Simulation summary

Ba2YBiO6 [R-3] by DFT-r2SCAN -> theoretical density 7.00 g/cm^3, formation energy ΔE$_{cp}$ relative to the most competing phases -92 meV atom⁻¹, cohesive energy of the solid 5.43 eV atom⁻¹
Ag$_2$SnTeS$_2$ (010) surface [Imm2] by r2SCAN+rVV10 -> E$_{vac}$ − E$_{VBM}$ (semilocal DFT) 5.31 eV, χ (semilocal DFT) 4.96 eV
Ti$_4$TaIr (110) surface [P4/mmm] by DFT-r2SCAN -> γ$_{surf}$ 2.01 J/m^2
Heusler Co$_2$FeSn by DFT-r2SCAN -> lowest E$_f$ (antisite pair) 0.90 eV